Computed values

DFT-PBE gives an Al4PdZn(1 0 0) slab in I422, tetragonal (thickness t = 6.2 Å) (remark: doubtful) a D(E) averaged from about 0.2 eV below to about 0.2 eV above EF of 0.483 states/eV per atom.
MACE-MPA-0 (machine-learned potential) gives Ge2NiPd in Pmn21, orthorhombic a V/N of 15.2 A^3/atom.
DFT-PBEsol gives a MnP-type nickel germanide(0 0 1) slab (thickness t = 11.5 Å) a surface energy per unit area of 1.68 J m⁻².
DFT-r2SCAN predicts that the Vac(Si) (q = 0) defect (site 1 of 2) in Ge2Si in Pmn21, orthorhombic (periodic cell with 24 atoms) has a computed energy gap between occupied and unoccupied states of 0.000 eV.
SevenNet-l3i5 (machine-learned potential) gives ordered Ga1.5Al0.5O3 in R3, rhombohedral a V/N of 9.7 A^3/atom.
HSE06@PBE gives an O6SnSr2Zr(1 0 0) slab in I4/m, tetragonal (thickness t = 5.8 Å) an electron affinity (EA) of 2.09 eV.
DFT-PBEsol predicts that Al substituting for Mg (next to 6 Se) in Mg3SSe2 in P-3m1 (16.7% Al) (remark: doubtful) has a net magnetic moment of the simulation cell (spin only) of 0.089 Bohr magnetons and a largest single-site spin moment (m_max) of 0.019 Bohr magnetons.
DFT-PBE gives the Sn(Ga) defect (site 3 of 3) in AlAs3Ga3Sb in P3m1, trigonal (1 out of 12) a cell length a of 4.182 Å, a unit cell dimension c of 13.66 Å, an avg. dopant–NN distance (4 neighbors) of 2.689 Å and a ΔV_atom/V_atom of 1.857 %.
Experiment gives CdO (Fm-3m) a mean surface energy of 0.5 J/m² (rough surface enthalpy from heat of dissolution of powder, heat of solution calorimetry). AM05 gives the (001) surface of CdO in Fm-3m (9.4 Å film) (remark: doubtful: it includes the strain energy of another functional's geometry) a surface energy per unit area of 0.70 J m⁻².
DFT-PBE predicts that ordered Si2.5Ge0.5N4 in Pm, monoclinic has a cell length a of 7.718 Å, a lattice parameter b of 2.955 Å and a unit cell dimension c of 7.742 Å.
DFT-r2SCAN predicts that a C14 Mg2Y(10-10) slab (thickness t = 10.4 Å) has a D(E) averaged from about 0.2 eV below to about 0.2 eV above EF of 1.018 states/eV per atom.
DFT-PBEsol predicts that the Sb(Si) defect (next to 3 Co and 6 Ti) in Co3GeSi2Ti3 in P-6, hexagonal (1 out of 6) has a D(E) averaged from about 0.4 eV below to about 0.4 eV above EF of 0.782 states/eV per atom.
PET-OMAD-S (machine-learned potential) gives an As2Ga2InP(1 0 0) slab in I-4m2, tetragonal (thickness t = 8.1 Å) a surface energy per unit area of 0.63 J m⁻².
DFT-PBEsol predicts that AsSSbTe2 in R3m, rhombohedral has a cell length a of 4.021 Å and a unit cell dimension c of 28.32 Å.
MACE-MPA-0 (machine-learned potential) gives HfTiGeSiO8 in Pm an incompressibility of 212 GPa.
DFT-PBE predicts that Ag2GaAlO4 in P-3m1 has a computed band gap of 0.99 eV.
DFT-PBEsol gives the Vac(Al) (q = 0) defect in AlGaInSb3 in Imm2, orthorhombic (biaxially strained by +2% in the (100) plane (tetragonal {100}), cell of 30 atoms) a computed energy gap between occupied and unoccupied states of 0.000 eV.
rev-vdW-DF2 gives an ultrathin sheet of boron nitride in P-6m2, hexagonal (3-layer stack) a minimum optical phonon frequency ω_min at the Γ point (imaginary modes negative) of 20.59 1/cm.
DFT-PBE predicts that a HNi2(11-20) slab in R-3m, rhombohedral (thickness t = 3.8 Å) has a workfunction of 4.33 eV.
SevenNet-0+D3(BJ) (machine-learned potential) gives KNi2O4Rb3 in Amm2, orthorhombic an incompressibility of 28 GPa.
DFT-PBEsol predicts that an Ag3Li(10-10) slab in P63/mmc, hexagonal (thickness t = 9.8 Å) has an average nearest-neighbor distance of 2.754 Å, a height difference between the highest and lowest nuclei in the film of 7.957 Å and a minimum distance between any two atoms of 2.701 Å.
optB86b-vdW predicts that a Mo2Si6W(0 0 1) slab in C222, orthorhombic (thickness t = 19.7 Å) (remark: doubtful: it includes the strain energy of another functional's geometry) has a surface energy per unit area of 2.27 J m⁻².
DFT-PBEsol gives the (010) surface of CrF2 in P21/c (4.6 Å film) a computed band gap of 0.00 eV.
DFT-PBE predicts that the (001) surface of scheelite-type PbWO4 in I41/a (11.6 Å film) has an electron affinity (EA) of 3.89 eV.
DFT-r2SCAN gives a CoNiSi2(0 0 1) slab in P21, monoclinic (thickness t = 4.4 Å) (remark: doubtful: it includes the strain energy of another functional's geometry) a surface energy per unit area of 1.43 J m⁻².
DFT-PBE predicts that the (11-20) surface of RuNiSi4 in R-3m (3.9 Å film) (remark: doubtful: it includes the strain energy of another functional's geometry) has a surface energy per unit area of 1.25 J m⁻².
DFT-PBE predicts that the (11-20) surface of MgSiO3 in R3c (7.3 Å film) has an ionization energy of 6.65 eV.
Experimentally, bulk Ga2O3 (α, corundum, R-3c) has a band gap of 5.1 eV. HSE06@PBE predicts that an α-gallium oxide(0001) slab in R-3c, rhombohedral (thickness t = 4.5 Å) has a computed band gap of 3.89 eV.
DFT-PBEsol predicts that a CHfN2Ti2(0 1 0) slab in Imm2, orthorhombic (thickness t = 4.3 Å) has a surface energy per unit area of 1.77 J m⁻².
PBEsol+D3 gives CdSeTeZn in P1, triclinic a computed largest gap near EF of 0.251 eV and a computed energy gap between occupied and unoccupied states of 0.251 eV.
DFT (LDA) predicts that the (11-20) surface of Ga3AlPAs3 in R3m (6.0 Å film) has a computed band gap of 0.21 eV.
DFT-PBEsol predicts that the (101) surface of ZnIn2 in I4/mcm (6.3 Å film) has a workfunction of 4.12 eV.